{"formula": "the reaction WOCl3* → WOCl2* + Cl* on Si-terminated tetragonal WSi2(112)", "xc": "r2SCAN+rVV10//rev-vdW-DF2", "remark": "the same calculation in rev-vdW-DF2 missed its lab check; the surface itself rearranges; the top lies below the separated reactants or products", "activation barrier from the adsorbed reactant [eV]": -0.02}
{"formula": "the reaction SiIN(CH3)2* → SiN(CH3)2* + I* on Si-terminated C54-TiSi2(111)", "xc": "optB88-vdW//rev-vdW-DF2", "remark": "the same calculation in rev-vdW-DF2 missed its lab check", "activation barrier from the adsorbed reactant [eV]": 0.39}
{"formula": "CHCHCHCCHO(a) → CHCHCHCCO(a) + H(a) on the Cu(111) facet", "xc": "rev-vdW-DF2", "remark": "this method missed its lab check", "activation barrier from the adsorbed reactant [eV]": 0.94}
{"formula": "the reaction CH2C* → CHC* + H* on Co(0001)", "xc": "optB88-vdW//rev-vdW-DF2", "remark": "the same calculation in rev-vdW-DF2 missed its lab check", "activation barrier from the adsorbed reactant [eV]": 0.79}
{"formula": "dissociation of SiBr2N(CH3)2* into SiBrN(CH3)2* and Br* on the Si-terminated TiSi(210) surface (lattice parameters b < c < a)", "xc": "rev-vdW-DF2", "remark": "this method missed its lab check", "activation barrier from the adsorbed reactant [eV]": 0.00}
{"formula": "splitting of chemisorbed C2H4 into adsorbed CH2CH and a hydrogen adatom on Si-terminated Mo5Si3(110)", "xc": "optB88-vdW//rev-vdW-DF2", "remark": "the same calculation in rev-vdW-DF2 missed its lab check", "activation barrier from the adsorbed reactant [eV]": 0.85, "energy of the transition state relative to the gas-phase reactant [eV]": -0.57}
{"formula": "cleavage of SiHCH3* into CH3* and SiH* on PtSi(011) terminated by Si (axis convention b < a < c)", "xc": "RPBE//rev-vdW-DF2", "remark": "a stray imaginary mode, so a lower structure may lie near", "activation barrier from the adsorbed reactant [eV]": 1.20}
{"formula": "Ti(NH)Br2* → Ti(NH)Br* + Br* on N/Ti-terminated TiN(100)", "xc": "optB88-vdW//rev-vdW-DF2", "remark": "the same calculation in rev-vdW-DF2 missed its lab check", "activation barrier from the adsorbed reactant [eV]": 1.00}